First-principles data

Within HISS, a rhenium substitutional on hafnium (Re(Hf)) in monoclinic hafnium dioxide (total magnetic moment 2 μB for q = +1 and 3 μB for q = 0) (remark: a lower electronic state was found; the host also self-traps holes; such values missed their lab check) is found to have a luminescence band width at 0 K for capture of a hole by the defect with charge 0 of 0.48 eV. Within DD-r2SCAN, Co on Hf's site in HfZrO4 [Pc] (net spin 5 μB at charge 0 and 4 μB at charge -1) (remark: the same atoms are lower as another defect; such values missed their lab check) is found to have a PL band width W(0 K) for electron capture by the 0 state of 0.53 eV. A germanium substitutional on nitrogen (Ge(N)) in wurtzite gallium mononitride [P63mc] (total magnetic moment 1 μB for q = 0 and 0 μB for q = -1) was studied in DFT-r2SCAN (remark: such values missed their lab check), where its PL band width W(0 K) for electron capture by the 0 state equals 0.37 eV and its luminescence band width at 0 K for capture of a hole by the defect with charge -1 equals 0.35 eV. A sulfur substitutional on oxygen (S(O)) in α-aluminium oxide [R-3c] (total magnetic moment 1 μB for q = +1 and 0 μB for q = 0) was studied in DD-r2SCAN (remark: one charge is never the lowest (negative U); such values missed their lab check), where its PL band width W(0 K) for electron capture by the +1 state equals 0.76 eV and its luminescence band width at 0 K for capture of a hole by the defect with charge 0 equals 0.72 eV. Within DD-r2SCAN, a pair made of carbon in an interstitial position and hydrogen in an interstitial position (C(i)–H(i)) in diamond cubic elemental silicon [Fd-3m] (total magnetic moment 1 μB for q = 0 and 0 μB for q = -1) (remark: such values missed their lab check) is found to have a luminescence band width at 0 K for capture of a hole by the defect with charge -1 of 0.15 eV. Within DFT-HSE06, a tellurium substitutional on oxygen (Te(O)) in monoclinic zirconium oxide [P21/c] (O sublattice position coordinated by 4 Zr atoms, mean separation 2.21 Å, total spin magnetization 0 μB (charge state +4), 1 μB (charge state +3)) (remark: it has rearranged away from the named sites; one charge is never the lowest (negative U); an unsure charge correction; the host also self-traps holes; such values missed their lab check) is found to have a luminescence band width at 0 K for capture of a hole by the defect with charge +3 of 0.55 eV. Within HISS, C on O's site in alpha-quartz SiO2 [P3221] (net spin 2 μB at charge 0 and 1 μB at charge -1) (remark: such values missed their lab check) is found to have a PL band width W(0 K) for electron capture by the 0 state of 0.68 eV and a luminescence band width at 0 K for capture of a hole by the defect with charge -1 of 0.69 eV. Within DD-r2SCAN, nitrogen in an interstitial position (N(i)) in beta-gallia (spin state with total moment 2 μB for defect charge +1 and 1 μB for defect charge 0, metastable form of the defect at charge +1) (remark: such values missed their lab check) is found to have a PL band width W(0 K) for electron capture by the +1 state of 0.64 eV. A vacant silicon site (Va(Si)) in 4H-carborundum [P63mc] (k configuration on the Si sublattice, M(q = -2) = 2 μ_B, M(q = -3) = 1 μ_B) was studied in DFT-r2SCAN (remark: such values missed their lab check), where its luminescence band width at 0 K for capture of a hole by the defect with charge -3 equals 0.34 eV. Within HISS, an antimony substitutional on nitrogen (Sb(N)) in β-trisilicon tetranitride [P63/m] (N sublattice position coordinated by 3 Si atoms, mean separation 1.74 Å, total spin magnetization 0 μB (charge state +4), 1 μB (charge state +3)) (remark: it has rearranged away from the named sites; an unsure charge correction; such values missed their lab check) is found to have a PL band width W(0 K) for electron capture by the +4 state of 0.53 eV.